Simulation summary

formula	system	functional	remark	result
bilayer of MoSiGeN4 (N-Si-N-Mo-N-Ge-N from the bottom) on MoSi2N4 in AbBcBbA AbBcBbA stacking	sites labeled bottom to top, uppercase for anions and lowercase for cations, strained to the same lattice parameter	optB86b-vdW	not checked against measurements	stacking energy relative to AbBcBbA BcCaCcB 61.20 meV per unit cell; interlayer distance between facing atomic planes 3.477 Å; potential step (top vacuum minus bottom vacuum) -569.0 mV
a bilayer of WSiGeN4 (N-Si-N-W-N-Ge-N from the bottom) on MoSi2N4 in AbBcBbA CaAbAaC stacking	sites lettered from the bottom, anions in capitals, strained to a common lattice	HSE06-D3(BJ) on r2SCAN+rVV10 geometries	not checked against measurements; sensitive to the layer spacing, which this method didn't relax	stacking energy relative to AbBcBbA BcCaCcB 0.08 meV per unit cell
parallel bilayer of MoSi2N4 in AbBcBbA AbBcBbA stacking	under +2% biaxial strain, stacking listed bottom to top, anions in uppercase	HSE06-D3(BJ) on r2SCAN+rVV10 geometries	not checked against measurements; sensitive to the layer spacing, which this method didn't relax	stacking energy relative to AbBcBbA BcCaCcB 96.74 meV per unit cell